Computed values

ωB97M-V//ωB97X-D3(BJ) run on ionizing collision of an electron with a free RuF2(CO)4 molecule producing RuF(CO)4 + F⁺ + 2e (remark: not checked against measurements) finished: thermochemical threshold energy at 0 K = 21.42 eV
PBE0-D3(BJ)//ωB97X-D3(BJ) run on gas-phase ion-pair formation e⁻ + GeMe3(OCH2CF3) → GeMe3⁺ + OCH2CF3⁻ + e⁻ (remark: not checked against measurements) finished: thermochemical threshold energy at 0 K = 7.90 eV
B2GP-PLYP-D3(BJ)//ωB97X-D3(BJ) run on gas-phase dissociative ionization e⁻ + TiCp2 → TiCp + Cp⁺ + 2 e⁻ (remark: not checked against measurements; a ground state's spin is unsure) finished: thermochemical threshold energy at 0 K = 13.08 eV
CCSD(T)//ωB97X-D3(BJ) run on dissociative attachment process e + InH(NH2) → H⁻ + In(NH2) in the gas phase (remark: not checked against measurements) finished: thermochemical threshold energy at 0 K = 0.29 eV
CCSD(T)//ωB97X-D3(BJ) run on the gas-phase dissociative ionization e⁻ + Zn(allyl)Cl → Zn(allyl) + Cl⁺ + 2 e⁻ (remark: not checked against measurements) finished: thermochemical threshold energy at 0 K = 17.52 eV
r²SCAN-D4//ωB97X-D3(BJ) run on gas-phase dissociative electron attachment e⁻ + MePO3H2 → CH3PO2OH⁻ + H, parent molecule: methylphosphonic acid (remark: not checked against measurements) finished: thermochemical threshold energy at 0 K = 0.84 eV
PBE0-D3(BJ)//ωB97X-D3(BJ) run on gas-phase ion-pair formation e⁻ + WOCl4(SMe2) → WCl4(SMe2)⁺ + O⁻ + e⁻ (remark: not checked against measurements) finished: thermochemical threshold energy at 0 K = 11.58 eV
PBE0-D3(BJ)//ωB97X-D3(BJ) run on gas-phase dipolar dissociation e⁻ + Ru(CO)(NH3) → Ru(CO)⁻ + NH3⁺ + e⁻ (remark: not checked against measurements) finished: thermochemical threshold energy at 0 K = 10.21 eV
r²SCAN-D4//ωB97X-D3(BJ) run on the gas-phase dissociative ionization e⁻ + InMe(OMe) → InMe⁺ + OCH3 + 2 e⁻ (remark: not checked against measurements) finished: thermochemical threshold energy at 0 K = 9.15 eV
ωB97M-V//ωB97X-D3(BJ) run on the gas-phase dissociative electron attachment e⁻ + AlCl(NH2) → Al(NH2) + Cl⁻ (remark: not checked against measurements) finished: thermochemical threshold energy at 0 K = -0.42 eV
B2GP-PLYP-D3(BJ)//ωB97X-D3(BJ) run on OH⁻ formation from La(OH)3 by gas-phase DEA with loss of neutral La(OH)2 (remark: not checked against measurements) finished: thermochemical threshold energy at 0 K = 3.41 eV
r²SCAN-D4//ωB97X-D3(BJ) run on gas-phase electron-impact dissociative ionization Se(NH2) + e⁻ → NH2⁺ + Se + 2e⁻ (remark: not checked against measurements) finished: thermochemical threshold energy at 0 K = 13.82 eV
B2GP-PLYP-D3(BJ)//ωB97X-D3(BJ) run on ionizing collision of an electron with a free TeO(OH) molecule producing Te(OH) + O⁺ + 2e (remark: not checked against measurements) finished: thermochemical threshold energy at 0 K = 17.44 eV
CCSD(T)//ωB97X-D3(BJ) run on gas-phase electron-impact dissociative ionization e + LaCl3(C2H4) → LaCl2(C2H4)⁺ + Cl + 2e (remark: not checked against measurements) finished: thermochemical threshold energy at 0 K = 10.90 eV
PBE0-D3(BJ)//ωB97X-D3(BJ) run on the gas-phase dissociative electron attachment e⁻ + GeH2I → GeH2⁻ + I (remark: not checked against measurements) finished: thermochemical threshold energy at 0 K = 0.85 eV
CCSD(T)//ωB97X-D3(BJ) run on the gas-phase dissociative electron attachment e⁻ + CHF2OCH3 → CHF2OCH2⁻ + H, parent molecule: difluoromethyl methyl ether (remark: not checked against measurements) finished: thermochemical threshold energy at 0 K = 3.46 eV
B2GP-PLYP-D3(BJ)//ωB97X-D3(BJ) run on gas-phase dissociative ionization e⁻ + YCl3(SMe2) → YCl2(SMe2) + Cl⁺ + 2 e⁻ (remark: not checked against measurements) finished: thermochemical threshold energy at 0 K = 18.65 eV
r²SCAN-D4//ωB97X-D3(BJ) run on gas-phase dissociative ionization e⁻ + Zr(OiPr)2 → Zr(OiPr)⁺ + OiPr + 2 e⁻ (remark: not checked against measurements; a ground state's spin is unsure) finished: thermochemical threshold energy at 0 K = 10.56 eV
B2GP-PLYP-D3(BJ)//ωB97X-D3(BJ) run on gas-phase dissociative electron attachment e⁻ + AlMe3 → AlMe2⁻ + CH3 (remark: not checked against measurements) finished: thermochemical threshold energy at 0 K = 2.64 eV
r²SCAN-D4//ωB97X-D3(BJ) run on gas-phase ion-pair formation e⁻ + ZnMe(nBu) → Zn(nBu)⁺ + CH3⁻ + e⁻ (remark: not checked against measurements) finished: thermochemical threshold energy at 0 K = 9.83 eV
r²SCAN-D4//ωB97X-D3(BJ) run on dissociative attachment process e + ZrH2 → H⁻ + ZrH in the gas phase (remark: not checked against measurements; a ground state's spin is unsure) finished: thermochemical threshold energy at 0 K = 2.19 eV
PBE0-D3(BJ)//ωB97X-D3(BJ) run on gas-phase dissociative electron attachment e⁻ + cod → C8H11 (SMILES [CH]1/C=C\CC/C=C\C1) + H⁻, parent molecule: 1,5-cyclooctadiene (remark: not checked against measurements) finished: thermochemical threshold energy at 0 K = 2.82 eV
PBE0-D3(BJ)//ωB97X-D3(BJ) run on dissociative attachment process e + BF2Cl → F⁻ + BFCl in the gas phase (remark: not checked against measurements) finished: thermochemical threshold energy at 0 K = 3.81 eV
ωB97M-V//ωB97X-D3(BJ) run on the gas-phase ion-pair formation e⁻ + NbOBr2 → NbOBr⁺ + Br⁻ + e⁻ (remark: not checked against measurements) finished: thermochemical threshold energy at 0 K = 8.66 eV
r²SCAN-D4//ωB97X-D3(BJ) run on gas-phase dissociative ionization e⁻ + AlCl2(NEt2) → AlCl2 + NEt2⁺ (rearranged) + 2 e⁻ (remark: not checked against measurements) finished: thermochemical threshold energy at 0 K = 8.90 eV
ωB97M-V//ωB97X-D3(BJ) run on gas-phase dissociative ionization e⁻ + Si(iPr)Cl3 → Si(iPr)Cl2 + Cl⁺ + 2 e⁻ (remark: not checked against measurements) finished: thermochemical threshold energy at 0 K = 17.87 eV
CCSD(T)//ωB97X-D3(BJ) run on the gas-phase dissociative ionization e⁻ + MoCl2I → MoClI⁺ + Cl + 2 e⁻ (remark: not checked against measurements) finished: thermochemical threshold energy at 0 K = 12.21 eV
ωB97M-V//ωB97X-D3(BJ) run on NO⁻ formation from Ir(CO)3(NO) by gas-phase DEA with loss of neutral Ir(CO)3 (remark: not checked against measurements) finished: thermochemical threshold energy at 0 K = 1.62 eV
ωB97M-V//ωB97X-D3(BJ) run on gas-phase dissociative electron attachment e⁻ + Mo(iPrCp)H → Mo(iPrCp)⁻ + H (remark: not checked against measurements; a ground state's spin is unsure) finished: thermochemical threshold energy at 0 K = 2.23 eV
ωB97M-V//ωB97X-D3(BJ) run on gas-phase dissociative ionization e⁻ + GeMe3(SiH3) → GeMe3⁺ + SiH3 + 2 e⁻ (remark: not checked against measurements) finished: thermochemical threshold energy at 0 K = 9.39 eV
CCSD(T)//ωB97X-D3(BJ) run on reaction AlCl2(OH2)(g) + e⁻ → AlCl(OH2)⁺(g) + Cl⁻(g) + e⁻ (remark: not checked against measurements) finished: thermochemical threshold energy at 0 K = 7.56 eV
PBE0-D3(BJ)//ωB97X-D3(BJ) run on gas-phase dissociative ionization e⁻ + SnMe(NMe2) → SnMe + NMe2⁺ + 2 e⁻ (remark: not checked against measurements; a ground state's spin is unsure; the ion is taken intact, though it has a lower isomer) finished: thermochemical threshold energy at 0 K = 11.29 eV